Formula; System; Theory; Remark; Result
the gas-phase reaction SiEt(OMe)3 → SiEt(OMe)2 + OMe; -; ωB97M-V//PBE0-D3(BJ); not checked against measurements; "bond-breaking enthalpy at 298 K 510.6 kJ mol⁻¹; Gibbs energy change on reaction at 298 K and 1 bar 457 kJ mol⁻¹; Gibbs energy change on reaction at 500 K and 1 bar 419 kJ mol⁻¹; Gibbs energy change on reaction at 700 K and 1 bar 381 kJ mol⁻¹"
gaseous Hf(NEt2)2⁻; doublet, anion of: bis(diethylamido)hafnium; ωB97X-D3(BJ); more diffuse functions might bind the anion more; "stockholder (Hirshfeld) charge on Hf -0.15 e; Hirshfeld charge on each diethylamido ligand -0.42 e; Hirshfeld ρs(Hf) 0.94; Hirshfeld spin population on each diethylamido ligand 0.03"
silicon substituting for zinc together with added hydrogen near the amorphous Al2O3/amorphous InGaZn4O7 interface; a-InGaZn4O7 side of interface 1, d = 2.6 Å; r²SCAN; "one site in one model; one charge is only metastable; the glass itself may hold the carrier; the same calculation in HSE06 missed its lab check"; Et − Ev (+2/+1), a-InGaZn4O7 -0.41 eV
baddeleyite-type HfO2; O-site vacancy (V_O), lowest-energy configuration for each charge state; DD-r2SCAN; not checked against measurements; "relaxation volume of the defect with charge +1, electron chemical potential at the VBM -2.0 Å³; relaxation volume at charge +1, Fermi level at the bottom of the conduction band -0.7 Å³"
gas-phase dissociation In(CH2Ph)Cl2 → In(CH2Ph)Cl + Cl; -; PBE0-D3(BJ)//ωB97X-D3(BJ); not checked against measurements; bond dissociation energy (BDE) at 0 K 3.68 eV
Hf0.5Zr0.5O2 in the polar orthorhombic Pca2_1 structure with Gd replacing 12.5% and Ge replacing 6.25% of the cations, charge-balanced by vacancies on 3.12% of the O sites; cell and ions relaxed to zero stress, single Hf13Zr13Gd4Ge2O62 SQS cell; r2SCAN+rVV10; -; "mean static dielectric constant at fixed strain 23.6; clamped static relative permittivity along a (long axis) 20.7; clamped static relative permittivity along b 24.6; κ along the polar axis c (static, fixed strain) 25.5"
a-In–Ga–Zn–O with cation ratio In:Ga:Zn = 3:2:1; "In atom (bonded to 6 O; 3.01 Å from the defect) at interstitial H (charge -1; as a hydroxyl; nearest metals Ga at 2.3 Å, Zn at 2.5 Å, Ga at 2.6 Å, In at 2.8 Å and In at 2.8 Å)"; LAK on r2SCAN geometries; "such values missed their lab check, which had only other elements; a learned potential made the glass; metals trap two of the electrons, and in HSE06 such forms are almost never as stable as charge +1; includes a lasting rearrangement of the glass; the sign means little, as η is near 1"; quadrupole coupling constant C_Q of ¹¹⁵In -322 MHz
amorphous InGaZnO4 with a low mass density of 5.24 g cm⁻³; "O atom (bonded to 1 In and 2 Ga; 3.12 Å from the defect) at an O vacancy (charge +2; the missing O was bonded to 2 In and 1 Ga; nearest metals In at 2.4 Å, Ga at 2.5 Å, In at 2.6 Å, Ga at 3.2 Å and In at 3.4 Å)"; r²SCAN; "such values missed their lab check; a learned potential made the glass"; "C_Q(¹⁷O) 5.46 MHz; quadrupolar asymmetry parameter ηQ 0.73"
rutile TiO2 with 2 Sc for Ti and 2 Cl for O in 8 formula units; lowest arrangement found, stress-free, space group Imma, the ideal rutile cell's axes a ≤ b; LDA; the same calculation in PBEsol on the r2SCAN+rVV10 structure missed its lab check; "ε∞,aa 6.35; ε∞ (E ∥ b) 6.35; optical permittivity ε∞ along c 7.08"
H2O/β-Ga2O3(010) adsorption system, bare surface; associative (non-dissociative) adsorption at 0.73 nm⁻²; r2SCAN+rVV10; the surface is metastable, as it has a lower form; "shortest O_ads–Ga_surf bond distance 1.94 Å; d_min(H···O) of O-H···O hydrogen bonds, adsorbate H to acceptor 1.37 Å; largest adsorption-induced change in O-H bond length 0.140 Å"
a-In–Ga–Zn–O with cation ratio In:Ga:Zn = 10:1:1; O atom (bonded to 4 In at 2.10 to 2.45 Å), pristine structure from quench run 4; LAK on r2SCAN geometries; "such values missed their lab check; a learned potential made the glass"; C_Q(¹⁷O) 2.31 MHz
a-WO3 surface (4.1 OH nm⁻²) representing the native oxide of tungsten; reaction Hf(OiPr)4 → Hf(OiPr)3* + OiPr* (Hf(OiPr)4 = tetraisopropoxohafnium), surface cell area 1.46 nm²; ωB97M-V//r2SCAN+rVV10; "not checked against measurements; one patch of a glass that a learned potential made"; reaction energy before product desorption, relative to the separated reactants -1.47 eV